Simulation summary

Task: estimate the r2SCAN result for the point defect N(i) in Al2Pt (Fm-3m) (at 1 bar N2, assuming no compound formation) (remark: not checked against measurements; the lowest interstitial has a host atom off its site, which may take a high barrier to reach; in the undisturbed crystal it would dissolve less, bind to vacancies much more strongly and perhaps move faster).
Answer: log10 of the nitrogen solubility (atoms per host atom) at 100 °C -8.1, log10 of the nitrogen solubility (atoms per host atom) at 400 °C -6.1 and log10 of the nitrogen solubility (atoms per host atom) at 800 °C -5.1

Task: estimate the PBEsol on rescaled r²SCAN geometries result for interstitial N in RuO2 (P42/mnm) (N takes a site of O and pushes that atom out, under 1 bar of N2, if no compound forms) (remark: not checked against measurements; run without spin, though r2SCAN would give the crystal moments).
Answer: log10 of the nitrogen solubility (atoms per host atom) at 100 °C -52.8, log10 of the nitrogen solubility (atoms per host atom) at 400 °C -31.1 and log10 of the nitrogen solubility (atoms per host atom) at 800 °C -20.9

Task: estimate the r2SCAN result for the point defect N(i) in Mo3Si (Pm-3n) (at 1 bar N2, assuming no compound formation) (remark: not checked against measurements).
Answer: log10 of the nitrogen solubility (atoms per host atom) at 100 °C -35.8, log10 of the nitrogen solubility (atoms per host atom) at 400 °C -21.5 and log10 of the nitrogen solubility (atoms per host atom) at 800 °C -14.8

Task: estimate the PBEsol on rescaled r²SCAN geometries result for the point defect N(i) in W2C (P-31m) (N kicks out one C and occupies its site, N2 partial pressure of 1 bar, neglecting compound formation) (remark: not checked against measurements; the lowest interstitial has a host atom off its site, which may take a high barrier to reach; in the undisturbed crystal it would dissolve less, bind to vacancies more strongly and perhaps move faster).
Answer: log10 of the nitrogen solubility (atoms per host atom) at 100 °C -12.7, log10 of the nitrogen solubility (atoms per host atom) at 400 °C -9.0 and log10 of the nitrogen solubility (atoms per host atom) at 800 °C -7.2

Q: What does RPBE on rescaled r²SCAN geometries give for the point defect N(i) in IrO2 (P4_2/mnm) (N pushes one O aside and takes its lattice position, NH3/H2 atmosphere at 1 bar of each gas, barring compound formation) (remark: not checked against measurements)?
A: The log10 of the nitrogen solubility (atoms per host atom) at 100 °C is -62.5, the log10 of the nitrogen solubility (atoms per host atom) at 400 °C is -34.2 and the log10 of the nitrogen solubility (atoms per host atom) at 800 °C is -20.9.

Q: What does PBEsol on rescaled r²SCAN geometries give for the point defect N(i) in NbC (Fm-3m) (p(NH3) = p(H2) = 1 bar, assuming no compound formation) (remark: not checked against measurements; the defect's cell may have distorted, which slightly raises its energy)?
A: The log10 of the nitrogen solubility (atoms per host atom) at 100 °C is -57.5, the log10 of the nitrogen solubility (atoms per host atom) at 400 °C is -30.7 and the log10 of the nitrogen solubility (atoms per host atom) at 800 °C is -18.1.

Q: What does r2SCAN give for the point defect N(i) in Ta2C (P-3m1) (at 1 bar N2, assuming no compound formation) (remark: not checked against measurements; beyond the dilute limit, so only a formal value)?
A: The log10 of the nitrogen solubility (atoms per host atom) at 100 °C is 10.7, the log10 of the nitrogen solubility (atoms per host atom) at 400 °C is 3.7 and the log10 of the nitrogen solubility (atoms per host atom) at 800 °C is 0.5.